According to DFT (PBEsol), substitutional silicon on the gallium site in Ni3Ga2Al [P-3m1] (sublattice concentration 1/12) has an energy of substitution of -0.34 eV.
According to r2SCAN meta-GGA, substitutional tantalum on the zirconium site (site 3 of 3) in ordered Hf0.375Zr0.625N [R-3m] (sublattice concentration 1/10) has an energy of substitution of 1.98 eV.